DFT results

Compound & System & Functional & Remark & Result \\
\hline
reaction Mo(CH2CHCH2)Cp(CO)* → Mo(CH2CHCH2)(Cp)* + CO* on Mo(111) & - & harmonic transition-state theory on r²SCAN+rVV10//rev-vdW-DF2 & the same calculation in rev-vdW-DF2 missed its lab check on barriers & base-10 logarithm of the forward reaction rate constant in s⁻¹ at 200 °C 12.8; base-10 logarithm of the forward reaction rate constant in s⁻¹ at 300 °C 12.8; base-10 logarithm of the forward reaction rate constant in s⁻¹ at 400 °C 12.8 \\
ZnEt2 adsorbed on diamond(100)-(2×1), with one H on each dimer atom & coverage 0.99 per nm², intact & RPBE-D3//r²SCAN+rVV10 & not checked against measurements & E_slab+ads − E_slab − E_ads,free -0.54 eV \\
clean Si(001)-(2×1) & reaction AsH2C(CH3)3(g) → AsHC(CH3)3* + H* (dissociative adsorption) at the two atoms of one dimer (bare Si and bare Si), 2.36 nm² cell & r²SCAN+rVV10 & - & d_As-Si (new bond, final state) 2.38 angstrom; d_H-Si (new bond, final state) 1.49 angstrom \\
V_O defect in amorphous In-Zn oxide, In/Zn = 1/2 & 156-atom sample no. 2, Fermi level at the conduction band minimum, against ½O2 & DD-PBE0 & a learned potential made the glass; not checked against measurements; corrected for the glass's own relaxation & sum of the lowest formation energy and the long-range migration barrier, charge +2 3.31 eV \\